Computed values

## Ag$_{7}$Cu$_{2}$ in P$\bar{1}$, #2, (100) surface plane, thickness t = 19.2 Å
HISS results
remark: doubtful: a label or description may not fit the structure that was computed
work function Φ: 4.0 eV

## Bi$_{2}$PY$_{3}$ in P$\bar{3}$m1, #164, (10$\bar{1}$0) surface plane, thickness t = 14.6 Å
N12 results
work function Φ: 3.0 eV

## Al$_{2}$TiV in P4/mmm, #123, (110) surface plane, thickness t = 3.8 Å
DFT-LDA results
work function Φ: 3.9 eV

## CoNi$_{3}$Pd in R3m, #160, (11$\bar{2}$0) surface plane, thickness t = 6.3 Å
GGA-PBEsol results
work function Φ: 4.6 eV

## ScNi2Sb in P63/mmc, (10-10) surface, 10.9 Å film
r2SCAN+rVV10 results
work function Φ: 3.6 eV

## Ba3Ca in P4/mmm, (110) surface, 16.9 Å film
GGA-PBEsol results
work function Φ: 2.5 eV

## NbV6Mo2, (001) film, about 9 Å thick (on the ordered crystal's own axes), with Ta for the outermost V
r²SCAN results
work function Φ: 3.6 eV

## tolbachite (CuCl2) in C2/m, sheet, 5 layers
DFT-LDA results
remark: doubtful
work function Φ: 6.9 eV